Computed values

Au (001)–Nb₂O₅ (111) interface | r²SCAN+rVV10 | spacing 2.06 Å